DFT results

According to r2SCAN, B2 MnZn has a density of electronic states g(E) within roughly 0.4 eV on either side of the Fermi level of 0.397 states/eV per atom and a highest spin moment of any atom of 3.829 μ_B. Measurements on Mn0.50Zn0.50 (alloy, β1, CsCl type, Pm-3m) find an ordered moment of 3.4 μB (for Mn, canted, total Mn moment, neutron diffraction).

According to PBEsol, orthorhombic O8 Ti3 V1 (Cmmm, orthorhombic) (initial structure: Cmmm, form 1) (remark: doubtful) has a density of electronic states g(E) within roughly 0.4 eV on either side of the Fermi level of 0.289 states/eV per atom and a spin polarization ratio near the Fermi energy of 83.58 %.

According to MS2, delta-MoN (P63mc) (+3% uniaxial strain along [0001], other dimensions held) has a density of electronic states g(E) within roughly 0.4 eV on either side of the Fermi level of 0.417 states/eV per atom.

At the vdW-DF-cx level, monoclinic Ag1 As4 Co1 (P2_1/c, monoclinic) shows a density of electronic states g(E) within roughly 0.4 eV on either side of the Fermi level of 0.475 states/eV per atom.

According to revPBE, monoclinic Co2 Ni1 Si2 V1 (P2_1/m, monoclinic) (-1% strain applied along the [001] axis) has a density of electronic states g(E) within roughly 0.4 eV on either side of the Fermi level of 0.867 states/eV per atom.

According to LDA, monoclinic Co4 Ni1 Si10 (C2/m, monoclinic) has a density of electronic states g(E) within roughly 0.4 eV on either side of the Fermi level of 0.292 states/eV per atom.

According to PBE, monoclinic Ge1 Hf1 Si7 Ti7 (Pm, monoclinic) has a density of electronic states g(E) within roughly 0.4 eV on either side of the Fermi level of 0.405 states/eV per atom.

According to WC, tetragonal Ga2 Nb1 Ni9 (P4/mmm, tetragonal) (ε_biax = +1% in the (001) plane) (remark: doubtful: the average over energy may be far from the value at the Fermi level itself, and can even change the other way) has a density of electronic states g(E) within roughly 0.4 eV on either side of the Fermi level of 0.544 states/eV per atom.

According to r2SCAN, orthorhombic Co1 Sc1 Si1 (Pnma, orthorhombic) (-2.25% strain applied along the [100] axis) (remark: doubtful: the average over energy may be far from the value at the Fermi level itself, and can even change the other way) has a density of electronic states g(E) within roughly 0.4 eV on either side of the Fermi level of 0.446 states/eV per atom.

At the GFN1-xTB (tight binding) level, orthorhombic Mo3 Re1 S8 (Pmm2, orthorhombic) ((010)-plane biaxial strain: -3%, cell clamped out of plane) (remark: doubtful: it relaxed to a cell whose proportions differ from the given one's by over 8%) shows a density of electronic states g(E) within roughly 0.4 eV on either side of the Fermi level of 0.234 states/eV per atom, an energy relative to the unstrained structure of 19.08 meV/atom and a direction-averaged in-plane stress σip (positive for tension) of -5.894 GPa.

According to PBEsol, orthorhombic Ag5 Bi4 In3 (Pmm2, orthorhombic) (with the lattice vectors of Ag5In3Sb4) has a density of electronic states g(E) within roughly 0.4 eV on either side of the Fermi level of 0.374 states/eV per atom.

At the LDA level, VMo3Ge4Si4 (Imm2) (+1.2% biaxial strain in the (001) plane) shows a density of electronic states g(E) within roughly 0.4 eV on either side of the Fermi level of 0.310 states/eV per atom.

At the r2SCAN level, Hf3VCN3 (Amm2) (no spin) shows a density of electronic states g(E) within roughly 0.4 eV on either side of the Fermi level of 0.393 states/eV per atom.

According to PBEsol, tetragonal Hf1 Nb1 O8 Ti2 (P422, tetragonal) (ε_biax = -1.6% in the (100) plane) (remark: doubtful: the cells may differ in a second way, such as a distortion that only some of them made, so their differences needn't come from the stated change) has a density of electronic states g(E) within roughly 0.4 eV on either side of the Fermi level of 0.294 states/eV per atom, a spin polarization ratio near the Fermi energy of 66.65 %, an energy relative to the unstrained structure of 6.343 meV/atom and a direction-averaged in-plane stress σip (positive for tension) of -7.373 GPa.

At the rev-vdW-DF2 level, tetragonal Se7 Sn1 Zn6 (I4/mmm, tetragonal) shows a density of electronic states g(E) within roughly 0.4 eV on either side of the Fermi level of 0.163 states/eV per atom.

At the LDA level, PbGe3 (P3m1) (on the lattice of SnGe3) shows a density of electronic states g(E) within roughly 0.4 eV on either side of the Fermi level of 0.181 states/eV per atom.

According to PBE, orthorhombic Ge1 Pd4 Si3 (Cmc2_1, orthorhombic) has a density of electronic states g(E) within roughly 0.4 eV on either side of the Fermi level of 0.272 states/eV per atom.

At the optB88-vdW level, hexagonal N2 Ta1 V1 (P-6, hexagonal) (shear strain of +3.6% between the [1-100] and [11-20] directions) shows a density of electronic states g(E) within roughly 0.4 eV on either side of the Fermi level of 0.231 states/eV per atom.

At the vdW-DF2 level, orthorhombic Ag1 Fe5 Ni4 Pt2 (Pmm2, orthorhombic) (shear strain of +1.5% between the [010] and [001] directions) shows a density of electronic states g(E) within roughly 0.4 eV on either side of the Fermi level of 0.775 states/eV per atom, a spin polarization ratio near the Fermi energy of -54.14 % and a highest spin moment of any atom of 2.851 μ_B.

According to r2SCAN, tetragonal Ba1 Nb2 O6 Pb1 (I4/mmm, tetragonal) has a density of electronic states g(E) within roughly 0.4 eV on either side of the Fermi level of 0.300 states/eV per atom.

At the PBE+D3(BJ) level, monoclinic Mo3 Te8 W1 (Pm, monoclinic) (external pressure of 2 GPa) shows a density of electronic states g(E) within roughly 0.4 eV on either side of the Fermi level of 0.352 states/eV per atom.

At the rev-vdW-DF2 level, tetragonal As1 Cl1 Mn2 (P4mm, tetragonal) (ε_biax = +2.4% in the (001) plane) (remark: doubtful) shows a density of electronic states g(E) within roughly 0.4 eV on either side of the Fermi level of 0.315 states/eV per atom.

At the PBEsol level, Au2CuSn3 (P63/mcm) (+2% biaxial strain in the (0001) plane) shows a density of electronic states g(E) within roughly 0.4 eV on either side of the Fermi level of 0.367 states/eV per atom, an energy relative to the unstrained structure of 8.291 meV/atom and a direction-averaged in-plane stress σip (positive for tension) of 3.206 GPa.

According to PBEsol, orthorhombic S1 V1 (Cmcm, orthorhombic) has a density of electronic states g(E) within roughly 0.4 eV on either side of the Fermi level of 0.733 states/eV per atom.